Calculated properties

We ran DFT (LDA) on a 4-layer stack of MoS2 in AbA BaB AcA CaC stacking (sites lettered from the bottom, anions in capitals) (remark: not checked against measurements) and found that its a (constrained to the monolayer lattice constant aML) is 3.120 Å, its out-of-plane potential difference (top minus bottom, in vacuum) is -82.9 mV and its vertical 2D polarization (up is positive) is -0.734 pC/m.
When a 4-layer MoSe₂ slab with the stacking sequence AbA-BaB-AbA-BaB (stacking listed bottom to top, anions in uppercase) is calculated with rev-vdW-DF2 (remark: not checked against measurements), the a (constrained to the monolayer lattice constant aML) is 3.294 Å, the interlayer binding energy per interface is 22.99 meV/Å^2, the out-of-plane potential difference (top minus bottom, in vacuum) is 0.0 mV and the vertical 2D polarization (up is positive) is 0.000 pC/m.
We ran optB86b-vdW on a bilayer of α-In2Se3-type Ga2Se3 (fourfold side up) on α-In2Se3-type Ga2Se3 (fourfold side down) sliding from AbBcA BaCcB to AbBcA CbAaC stacking (sites lettered from the bottom, anions in capitals) (remark: not checked against measurements) and found that its a (constrained to the monolayer lattice constant aML) is 3.800 Å, its shift in the vacuum electrostatic potential step, Δ(V_above − V_below) is -104.0 mV, its magnitude of ΔP_2D/2 on switching (out-of-plane dipole per unit area) is 0.460 pC/m, its C11 component of the monolayer's 2D stiffness tensor is 85.7 N/m and its C12 component of the monolayer's 2D stiffness tensor is 37.5 N/m.
When an antiparallel bilayer of SnS2 on H-MoTe2 sliding from AbA BaC to AbA CbA stacking (bottom-up stacking notation, uppercase anions, strained into a commensurate 1×1 cell) is calculated with optB86b-vdW (remark: not checked against measurements), the unit-cell parameter is 3.587 Å.
We ran DFT (LDA) on a parallel bilayer of HfSe2 on ZrSe2 sliding from AbC AbC to AbC BcA stacking (sites lettered from the bottom, anions in capitals, strained to a common lattice) (remark: not checked against measurements) and found that its unit-cell parameter is 3.691 Å.
When a 5-layer stack of WS2 in AbA BcB CaC BcB CaC stacking (sites lettered from the bottom, anions in capitals) is calculated with optB86b-vdW (remark: not checked against measurements), the a (constrained to the monolayer lattice constant aML) is 3.168 Å, the interlayer binding energy per interface is 25.10 meV/Å^2, the out-of-plane potential difference (top minus bottom, in vacuum) is -115.0 mV and the vertical 2D polarization (up is positive) is -1.018 pC/m.
We ran DFT (LDA) on a 4-layer stack of H-MoTe2 in AbA BaB AcA CaC stacking (sites lettered from the bottom, anions in capitals) (remark: not checked against measurements) and found that its a (constrained to the monolayer lattice constant aML) is 3.465 Å, its out-of-plane potential difference (top minus bottom, in vacuum) is -69.2 mV and its vertical 2D polarization (up is positive) is -0.613 pC/m.
When a parallel bilayer of InSe sliding from AbbA BccB to AbbA CaaC stacking (under a vertical pressure of 2 GPa, sites lettered from the bottom, anions in capitals) is calculated with DFT (LDA) (remark: not checked against measurements), the a (constrained to the monolayer lattice constant aML) is 3.951 Å, the shift in the vacuum electrostatic potential step, Δ(V_above − V_below) is 42.4 mV, the magnitude of ΔP_2D/2 on switching (out-of-plane dipole per unit area) is 0.188 pC/m, the sliding energy barrier is 46.13 meV per unit cell, the sliding energy barrier per unit area is 3.412 meV/Å^2 and the interlayer shear strength is 750 MPa.